First-principles data

crystal  symmetry  theory  elastic-constant Debye temperature T$_D$ [K]
Ba2GeSiN4  I-4  PBEsol  395.1
Rb2Li4PSb  Pmm2  PBEsol  229.8
NiPdAgIn  Pmmm, #47  PBEsol  318.4
Ba2SrSnO  P4/mmm  PBEsol  246.6
CdNbIr$_2$  P4/mmm, #123  PBEsol  293.2
Ba$_5$Bi$_2$OTe  P4/mmm, #123  PBEsol  173.8
LiCuIn$_2$Te$_4$  I$\bar{4}$2m, #121  PBEsol  177.9
Hf$_2$ZrRh  P4/mmm, #123  PBEsol  267.7
TiIn$_3$  I4/mmm, #139  LDA  302.2
MgScPt  Cmcm, #63  BEEF-vdW  274.9
Ti$_2$WCu  Fm$\bar{3}$m, #225  PBEsol  364.7
CaIn$_2$PbBr$_6$  R3, #146  PBEsol  106.6
CsIF$_6$  R$\bar{3}$m, #166  HSE06  92.55
MoPAs  Cmc2$_1$, #36  PBEsol  541.9
Ga$_2$Al$_3$Se$_8$  C2/m, #12  PBEsol  288.1
LuSc$_3$B$_8$  P6/mmm, #191  HISS  955.0
HfW2TiO8  Imm2  PBEsol  488.4
Sr$_2$Sc  R$\bar{3}$m, #166  PBEsol  153.0
Ca$_6$Te$_2$Se$_3$  C2/m, #12  LDA  291.6
Nb$_2$S$_5$  C2/m, #12  PBEsol  230.8
CsRhTe$_2$  R$\bar{3}$m, #166  PBEsol  202.4
CdGa$_2$O$_4$  Imma, #74  MACE-MPA-0 (machine-learned potential)  453.5
CuAuAg$_4$  C2/m, #12  HSE06  194.5
Mg2ZnS2Se  Cmc21  HSE12  319.7
BaCuF$_4$  P4/mbm, #127  PBE0  292.5
VRuSi  I4mm, #107  PBEsol  544.8
Zr$_2$Pt$_2$GaAs  I$\bar{4}$2d, #122  PBEsol  293.6
AgBS$_2$  C2/m, #12  PBEsol  268.1
CdZn$_3$Te$_2$Se$_2$  Amm2, #38  Stillinger-Weber (force field)  249.8
TaSiC2  R3m  PBEsol  493.0
WV3N4  Pmm2  PBEsol  875.2
CsRbLi$_4$P$_2$  Pmm2, #25  PBEsol  250.8